DFT results

## warwickite-type MgScO(BO3), gap: G0W0, wavelength: 589, thickness: 500
r2SCAN with independent particles and G0W0's gap, at 589 nm results
refractive index at 589 nm (for photon energies below the direct gap): 1.72
birefringence Δn at 589 nm for a photon energy below the direct gap: 0.015

## CaMgS2 in R-3m
r²SCAN results
mass per unit volume: 2.63 g cm⁻³
formation energy with respect to competing phases: 28 meV per atom
atomisation energy per atom: 4.47 eV/atom

## Sc4GeS3 in R-3m, (01-18) face
r²SCAN results
surface formation energy: 0.7 J/m²

## Ta3N5 in Cmcm
r²SCAN results
mass per unit volume: 9.94 g cm⁻³
formation energy with respect to competing phases: -114 meV per atom
atomisation energy per atom: 7.22 eV/atom
expt.: density = 9.85 g/cm³

## Pb4SiS6 in Cc
r2SCAN, static, by perturbation theory results
largest static nonlinear optical coefficient d for parallel polarisations: 23.39 pm/V
powder-averaged static SHG coefficient: 16.18 pm/V

## Pd4Au3Al in I4/mmm
r²SCAN results
bulk modulus B: 170 GPa

## SrGa2S4 in Cccm
perturbation theory (r2SCAN) results
electronic contribution to the dielectric constant as entered in AMSET: 4.8

## Ag2ZnSnTe3S in Cm
HSE06+D3 results
calculated smallest direct band-gap energy E_g,dir: 0.58 eV
mass per unit volume: 5.99 g cm⁻³
formation energy with respect to competing phases: 120 meV per atom

## LuCo3Be2 in P6/mmm, (10-12) face
r²SCAN results
surface formation energy: 2.5 J/m²

## CaMgAl3 in I-4m2
r²SCAN results
calculated E_g: 0.0 eV

## Pr3Pt3Sb4 in I-43d
r2SCAN, from the optical spectrum results
intraband plasma frequency: 1.47 eV

## tetragonal Sr8Fe8O23
r2SCAN+U results
shear modulus of elasticity: 88 GPa
modulus of elasticity: 223 GPa

## Sn6S5 in C2/m
r2SCAN with spin-orbit coupling results
E_inv (r2SCAN, negative for inverted bands): 0.65 eV

## Mg3NiO4 in Pm-3m
HSE06 results
calculated smallest direct band-gap energy E_g,dir: 5.49 eV
mass per unit volume: 4.42 g cm⁻³
formation energy with respect to competing phases: -5 meV per atom

## Mo3Al2GeSi3 in C2
r2SCAN+rVV10 results
volume: 14 Å^3/atom

## Ho2MgGeO6 in P21/c
HSE06 results
remark: 4f levels left out
calculated smallest direct band-gap energy E_g,dir: 6.67 eV
bandgap calculated with spin–orbit coupling (SOC): 6.65 eV

## Nb2AlC MAX phase
r²SCAN results
ħω_p (r²SCAN): 4.76 eV
r2SCAN square-wire resistivity ρ (w = 8 nm, T = 300 K): 20.6 micro-ohm cm
electrical resistivity due to phonon scattering at 77 K, calculated with Ziman's formula and the r2SCAN functional: 1.56 micro-ohm cm
electron transport lifetime τ_tr at 300 K (Drude model, r2SCAN): 13.3 fs
temperature coefficient of the phonon-limited resistivity at 300 K in r2SCAN: 0.425 % per K
ratio of the largest to the smallest principal resistivity calculated with r2SCAN: 5.05

## Ra4ZrO6 in R-3c
r²SCAN results
r2SCAN-BTE phonon thermal conductivity at 300 K, maximised over all directions: 2.15 W/mK

## Zr5N2 in C2/c
r²SCAN results
ħω_p (r²SCAN): 2.18 eV
r2SCAN square-wire resistivity ρ (w = 8 nm, T = 300 K): 104.9 micro-ohm cm
electrical resistivity due to phonon scattering at 77 K, calculated with Ziman's formula and the r2SCAN functional: 12.25 micro-ohm cm
electron transport lifetime τ_tr at 300 K (Drude model, r2SCAN): 10.7 fs
temperature coefficient of the phonon-limited resistivity at 300 K in r2SCAN: 0.389 % per K
ratio of the largest to the smallest principal resistivity calculated with r2SCAN: 1.36

## Hf5Al2C3 in R-3m, (01-12) face
r²SCAN results
workfunction: 3.8 eV

## InSnTe in R-3m
HSE06 results
calculated smallest direct band-gap energy E_g,dir: 0.33 eV

## BaIn3Sn2 in P-3m1
r2SCAN+rVV10 results
volume: 29 Å^3/atom

## ZrBi2H in R3m
optB86b-vdW results
mass per unit volume: 9.48 g cm⁻³
formation energy with respect to competing phases: 19 meV per atom
D(E_F): 0.37 per eV per atom

## Cd2ZnTe2S in Cmc21, (310) surface
r2SCAN+rVV10 results
surface formation energy: 0.4 J/m²